Within HSE06 hybrid DFT, the point defect Pt_Ga in wurtzite gallium mononitride (charge 0, spin 3/2, about C3v symmetry, nucleus: Ga with 4 N at 1.93 to 1.95 Å, 3.2 Å from the atom with the most spin, mean of 3 alike) (remark: the isotropic part lacks core polarization) is found to have a principal value of A(⁶⁹Ga) closest to zero of 0.18 MHz, a middle principal value of A(⁶⁹Ga) by magnitude of -1.75 MHz and a ⁶⁹Ga principal hyperfine coupling constant (largest in magnitude) of -3.18 MHz. The point defect Co_Ga in beta-gallia in C2/m (charge -1, spin 3/2, on the Ga site with 6 O at a mean 2.00 Å, about Cs symmetry, nucleus: Ga with 6 O at 1.89 to 2.12 Å, 3.02 Å from the atom with the most spin, mean of 2 alike) was studied in HSE06 hybrid DFT (remark: the isotropic part lacks core polarization), where its principal value of A(⁶⁹Ga) closest to zero equals -3.87 MHz, its middle principal value of A(⁶⁹Ga) by magnitude equals -5.47 MHz and its ⁶⁹Ga principal hyperfine coupling constant (largest in magnitude) equals -5.75 MHz. Within HSE06 hybrid DFT, the point defect Se_O in indium gallium zinc oxide (InGaZnO4) in P2/m (Ga and Zn ordered in rows, charge +1, spin 1/2, on the O site with 2 Ga and 2 Zn at a mean 2.03 Å, about Cs symmetry, nucleus: Ga with 3 O at 1.81 to 1.88 Å and 1 Se at 2.33 Å, 2.33 Å from the atom with the most spin, mean of 2 alike) (remark: this charge is never the stable one; the isotropic part lacks core polarization) is found to have a principal value of A(⁶⁹Ga) closest to zero of -39.2 MHz, a middle principal value of A(⁶⁹Ga) by magnitude of -39.9 MHz and a ⁶⁹Ga principal hyperfine coupling constant (largest in magnitude) of -43.2 MHz.